crystal & functional & work of separation [J m-2] & minimum film–substrate interatomic distance [Å] & potential step due to the interface dipole [eV] \\
\hline
tetragonal silver indium sulfide (101)/tetragonal silver aluminum selenide (101) junction & r2SCAN+rVV10 & 1.16 & 2.25 & -0.20 \\